Task: estimate the PBEsol + non-self-consistent spin-orbit coupling on rescaled r2SCAN geometries result for a freestanding (001) thin film (t = 0.62 nm) of Ru2Si [Pnma] (10 atomic layers, both faces Si-terminated and cut 0.24 Å above the next Ru layer, 300 K, current along [010]) (remark: not checked against measurements).
Answer: ballistic conductance per unit width for a Fermi level shift of -0.2 eV 5.15 G₀/nm, ballistic conductance per unit width for a Fermi level shift of -0.1 eV 4.74 G₀/nm, ballistic conductance per unit width for a Fermi level shift of +0.1 eV 6.06 G₀/nm and ballistic conductance per unit width for a Fermi level shift of +0.2 eV 6.47 G₀/nm